First-principles data

When Sc3Co6In2Ga (space group C2/m) is calculated with AM05, the DOS near E_F (about ±0.4 eV) is 0.515 states/eV per atom.
We ran GGA-PBEsol on Sc3FeRh2 (space group P4/mmm, #123) and found that its lowest zone-center optical phonon frequency (negative if imaginary) is 86.15 cm⁻¹.
When infinite-layer LaNiO2 (biaxial ε_∥ = -2.4%, (001) plane) is calculated with LDA+U (remark: doubtful), the atomic volume is 12.2 Å³ per atom.
We ran HSE on Au2CuSn (space group R3m, #160) (biaxial ε_∥ = -1.5%, (10-10) plane) and found that its atomic volume is 18.9 Å³ per atom.